Calculated properties

crystal; space group; experiment; theory; result
SrCa2SnTe4 (strontium calcium tin telluride); P2/m, monoclinic; -; HSE06; "electronic dielectric constant 7.68; RI 2.77; optical anisotropy Δn 0.119; reflectance R (hν < E_g) 0.221; electronic polarizability α_e 44.1 Å³ per formula unit"
Cd3PCl3; P-3m1, trigonal; -; HSE06; "electronic dielectric constant 4.30; RI 2.07; optical anisotropy Δn 0.077; reflectance R (hν < E_g) 0.122; electronic polarizability α_e 22.4 Å³ per formula unit"
Li2CoSiO4 (lithium cobalt orthosilicate); Pna2_1, orthorhombic; -; r²SCAN+U and HSE06; "electronic dielectric constant 2.87; ε_ion 3.39; RI 1.69; optical anisotropy Δn 0.038; reflectance R (hν < E_g) 0.066; electronic polarizability α_e 7.51 Å³ per formula unit"
In2Se3 (indium sesquiselenide); Imm2, orthorhombic; In2Se3 (phase not stated): electronic permittivity 9.53; r²SCAN and r²SCAN+rVV10; "electronic dielectric constant 7.04; ε_ion 4.93; RI 2.65; optical anisotropy Δn 0.033; reflectance R (hν < E_g) 0.205; electronic polarizability α_e 23.2 Å³ per formula unit"